Simulation summary

1. trigonal Ti3AlN4 (space group P3m1, trigonal), (11-20) slab, 4.8 Å thick layer: rev-vdW-DF2 density of states N(E) averaged over approximately EF ± 0.2 eV 0.348 states/eV per atom
2. CaF2-type CoSi2, (110) slab, 3.8 Å thick layer: DFT-PBE (remark: doubtful: it includes the strain energy of another functional's geometry) surface energy γ 1.56 J/m²